DFT results

Calculations on the H-transfer step from adsorbed CH$_{3}$CHO to the Ru(0001) surface, CH$_{3}$CHO* → CH$_{3}$CO* + H* with rev-vdW-DF2 yield a C-H separation at the saddle point for the dissociating bond of 1.43 Å, a magnitude of the TS imaginary frequency with the slab atoms held fixed of 489 cm⁻¹, a net Bader charge of the adsorbate at the transition state of -0.53 e and an E$_{ZPE}$(TS) − E$_{ZPE}$(IS) of -0.13 eV. Calculations on cyclopentadienyl dissociation to cyclo[CCHCHCHCH] + H on IrAl(110) (Al/Ir-terminated, all species adsorbed) with rev-vdW-DF2 yield a C-H separation at the saddle point for the dissociating bond of 1.57 Å, a magnitude of the TS imaginary frequency with the slab atoms held fixed of 846 cm⁻¹, a net Bader charge of the adsorbate at the transition state of -0.56 e and an E$_{ZPE}$(TS) − E$_{ZPE}$(IS) of -0.15 eV. With rev-vdW-DF2, we obtain for the H-transfer step from adsorbed CCCHCCHO to the Cu(111) surface, CCCHCCHO* → CCCHCCO* + H* a C-H separation at the saddle point for the dissociating bond of 1.71 Å, a magnitude of the TS imaginary frequency with the slab atoms held fixed of 682 cm⁻¹, a net Bader charge of the adsorbate at the transition state of -1.14 e and an E$_{ZPE}$(TS) − E$_{ZPE}$(IS) of -0.19 eV. Calculations on the bond-scission step acac(ad) → CH$_{3}$C(O)CC(CH$_{3}$)O(ad) + H(ad) on the Ir(211) facet (acac: acetylacetonate) with rev-vdW-DF2 yield a C-H separation at the saddle point for the dissociating bond of 1.49 Å, a magnitude of the TS imaginary frequency with the slab atoms held fixed of 725 cm⁻¹, a net Bader charge of the adsorbate at the transition state of -0.49 e and an E$_{ZPE}$(TS) − E$_{ZPE}$(IS) of -0.11 eV. With rev-vdW-DF2, we obtain for the reaction CH3N(CH2)CH3* → CH3N(CH)CH3* + H* on Rh(111) a C-H separation at the saddle point for the dissociating bond of 1.56 Å, a magnitude of the TS imaginary frequency with the slab atoms held fixed of 819 cm⁻¹, a net Bader charge of the adsorbate at the transition state of -0.06 e and an E$_{ZPE}$(TS) − E$_{ZPE}$(IS) of -0.16 eV. With rev-vdW-DF2, we obtain for the reaction CH3CHCH3* → CH3CCH3* + H* on Si-terminated NiSi2(111) a C-H separation at the saddle point for the dissociating bond of 1.84 Å, a magnitude of the TS imaginary frequency with the slab atoms held fixed of 718 cm⁻¹, a net Bader charge of the adsorbate at the transition state of -0.89 e and an E$_{ZPE}$(TS) − E$_{ZPE}$(IS) of -0.19 eV. Calculations on the H-transfer step from adsorbed CH$_{3}$CH$_{2}$OH to the Mo(110) surface, CH$_{3}$CH$_{2}$OH* → CH$_{3}$CHOH* + H* with rev-vdW-DF2 yield a C-H separation at the saddle point for the dissociating bond of 1.49 Å, a magnitude of the TS imaginary frequency with the slab atoms held fixed of 1036 cm⁻¹, a net Bader charge of the adsorbate at the transition state of -0.36 e and an E$_{ZPE}$(TS) − E$_{ZPE}$(IS) of -0.18 eV. With rev-vdW-DF2, we obtain for the reaction Ti(N(CH3)2)4* → Ti(CH3NCH2)(N(CH3)2)3* + H* on Si-terminated C54-TiSi2(111) (remark: the barrier may be too low, as DFT didn't follow the whole path) a C-H separation at the saddle point for the dissociating bond of 1.80 Å, a magnitude of the TS imaginary frequency with the slab atoms held fixed of 496 cm⁻¹, a net Bader charge of the adsorbate at the transition state of -0.90 e and an E$_{ZPE}$(TS) − E$_{ZPE}$(IS) of -0.16 eV.